Computed values

gallium monophosphide (GaP) [F4̄3m, #216], Sb_Ga at the (111) CTB, rotational twin, defect charge q = 0 / HSE06 on r²SCAN geometries (VASP) (remark: not checked against measurements) / segregation energy at the site closest to the fault plane (negative = bound): -0.059 eV / segregation energy at the lowest-energy site near the fault (negative = bound): -0.195 eV
titanium (Ti) [P6₃/mmc, #194], W substituting for Ti at the unstable stacking fault for 1/3[1̄21̄0] slip on (101̄0) / PBEsol on r²SCAN geometries (remark: not checked against measurements) / segregation energy at the site closest to the fault plane (negative = bound): -0.340 eV
gold (Au) [Fm3̄m, #225], Zr_Au at the (111) CTB / RPBE on rescaled r²SCAN geometries (VASP) (remark: not checked against measurements) / segregation energy at the site closest to the fault plane (negative = bound): 0.035 eV / segregation energy at the lowest-energy site near the fault (negative = bound): -0.005 eV
aluminium nitride (AlN) [P6₃mc, #186], H interstitial at the (0001) I1 stacking fault, defect charge of +1 / PBEsol on r²SCAN geometries (remark: not checked against measurements) / minimum segregation energy over sites in the planar fault, for the side of the polar fault on which the defect has the lower energy, negative if bound to the fault: -0.056 eV / segregation energy (on the site near the fault that is lowest in r2SCAN, but not in this method, negative if bound, from the side of the polar fault on which the guest's energy is lower): -0.022 eV